{"compound": "MoV2O6(101) surface", "space_group": "P42/mnm", "system": "slab thickness = 8.1 Å", "method": "MACE-MPA-0 (machine-learned potential)", "specific surface energy [J/m2]": 0.81}
{"compound": "Rh4TiZr3", "space_group": "P4/mmm", "system": "sodium substitutional on zirconium (12-fold site), 1/12 substitution", "method": "r2SCAN+SOC", "D(E) averaged from about 0.4 eV below to about 0.4 eV above E_F [states/eV per atom]": 0.875}
{"compound": "In3Ag2RhLa3", "space_group": "P31m", "system": "zinc substitutional on indium, 1/9 substitution", "method": "r2SCAN+SOC", "D(E) averaged from about 0.4 eV below to about 0.4 eV above E_F [states/eV per atom]": 0.832}
{"compound": "SnAg2MgTeSe3", "space_group": "Cm", "method": "r²SCAN", "m_h* (harmonic average over directions) [m₀]": 0.209, "ΔH_mix relative to MgAg2SnTe4 (I-42m) and MgAg2SnSe4 (I-42m) [meV/atom]": 6.141}
{"compound": "ZnCdSiGeAs4", "space_group": "I-4", "method": "HSE06", "average electron effective mass [m₀]": 0.07}
{"compound": "Cr3Si4(110) surface", "space_group": "I4/mmm", "system": "slab thickness = 10.7 Å", "method": "LDA", "remark": "doubtful: it includes the strain energy of another functional's geometry", "specific surface energy [J/m2]": 2.13}
{"compound": "Pt4IrCo3Si4", "space_group": "I-42m", "method": "r²SCAN", "crystal density [g/cm3]": 13.24, "mean nearest-neighbour distance [angstrom]": 2.301, "cell parameter a [angstrom]": 5.155, "c lattice constant [angstrom]": 11.91, "Co–neighbour distance averaged over the 12 closest atoms [angstrom]": 2.570, "Ir–neighbour distance averaged over the 12 closest atoms [angstrom]": 2.615}
{"compound": "Pb3MgS2Se2(11-20) surface", "space_group": "R3m", "system": "slab thickness = 10.3 Å", "method": "PBEsol", "EA [eV]": 3.92}
{"compound": "DyCuAl", "space_group": "P-62m", "method": "HSEsol", "D(E) averaged from about 0.2 eV below to about 0.2 eV above E_F [states/eV per atom]": 0.449, "spin polarisation in the vicinity of the Fermi level [%]": -5.01, "maximum atom-resolved spin moment [μ_B]": 5.088}
{"compound": "Sr2RaF6", "space_group": "I4/mmm", "method": "PBEsol", "minimum optical phonon frequency ω_min at the Γ point (imaginary modes negative) [cm^-1]": 70.09}
{"compound": "GaMg2", "space_group": "R32", "system": "neutral vacant magnesium site (next to 6 Ga and 6 Mg), cell size N_atoms = 24", "method": "r²SCAN", "D(E) averaged from about 0.4 eV below to about 0.4 eV above E_F [states/eV per atom]": 0.374}
{"compound": "W4BaO12", "space_group": "Im-3m", "system": "molybdenum substitutional on tungsten, 1/8 substitution", "method": "r²SCAN", "D(E) averaged from about 0.4 eV below to about 0.4 eV above E_F [states/eV per atom]": 0.172}
{"compound": "SnMnCs2Te4", "space_group": "P-1", "system": "iron substitutional on manganese, 1/4 substitution", "method": "PBEsol", "net spin magnetization integrated over the cell [μ_B]": 19, "maximum atom-resolved spin moment [μ_B]": 4.242}
{"compound": "BaGeAs2(110) surface", "space_group": "I-42d", "system": "slab thickness = 13.2 Å", "method": "HSE06", "mean nearest-neighbour distance [angstrom]": 2.606, "distance between the top and bottom atomic planes of the slab [angstrom]": 11.82, "minimum interatomic distance [angstrom]": 2.276}
{"compound": "Y5PtAu4", "space_group": "P4/mmm", "system": "(110) surface, 5.0 Å film", "method": "HSE06", "vacuum work function [eV]": 3.25}
{"compound": "AsSeCl", "space_group": "P21/m", "method": "evGW0@r2SCAN", "computed bandgap energy [eV]": 1.72}
{"compound": "Y2RhNiAl", "space_group": "Imm2", "system": "(100) surface, 4.1 Å film", "method": "mBEEF", "vacuum work function [eV]": 3.30}
{"compound": "InSc3N4", "space_group": "Pmmn", "system": "titanium substitutional on scandium (site 2 of 3), 1/12 substitution", "method": "r2SCAN+rVV10", "substitutional energy [eV]": 0.95}
{"compound": "Fe2Sb3(10-11) surface", "space_group": "R-3c", "system": "slab thickness = 7.8 Å", "method": "AM05", "D(E) averaged from about 0.2 eV below to about 0.2 eV above E_F [states/eV per atom]": 0.954, "spin polarisation in the vicinity of the Fermi level [%]": -36.94, "maximum atom-resolved spin moment [μ_B]": 2.341}
{"compound": "NpLi3O4", "space_group": "Fmmm", "system": "calcium substitutional on lithium (site 1 of 3), 1/12 substitution", "method": "r²SCAN", "remark": "doubtful: the result may have an error that comes from the set-up or the analysis", "computed largest eigenvalue gap in the neighborhood of the Fermi level [eV]": 0.536}
{"compound": "Ga3NP2", "space_group": "Imm2", "system": "neutral Ga vacancy (next to 1 N), 30-atom cell", "method": "HSE06", "net spin magnetization integrated over the cell [μ_B]": 1, "maximum atom-resolved spin moment [μ_B]": 0.285}
{"compound": "RbCsHOCl(010) surface", "space_group": "Cm", "system": "slab thickness = 12.9 Å", "method": "r²SCAN", "specific surface energy [J/m2]": 0.36}
{"compound": "NiMn5Pd2Pt4Fe4", "space_group": "P2/m", "method": "HSE06", "remark": "not the ground state; doubtful: it includes the strain energy of another functional's geometry", "ΔH_mix relative to Fe2Pt2PdNi3 (C2/m) and Fe2Pt2PdMn3 (C2/m) [meV/atom]": -38.72}
{"compound": "CuNiLa2O6(11-20) surface", "space_group": "R-3", "system": "slab thickness = 10.9 Å", "method": "r²SCAN", "D(E) averaged from about 0.2 eV below to about 0.2 eV above E_F [states/eV per atom]": 0.242}